Formula & System & Theory & Remark & Minimum adsorbate–substrate bond length d(O–Ru) [Å] & Longest O–Ru bond length to the surface [Å] & Vertical distance above the highest heavy atom of the adsorbate-free surface [Å] \\
\hline
Ru(0001), with a quarter layer of O in hcp hollows (2×2) & O atom (bonded to 3 Ru of the surface) of adsorbed atomic O, coverage 0.99 per nm² & r2SCAN+rVV10 & a bond of the surface opens & 1.97 & 2.03 & 0.0 \\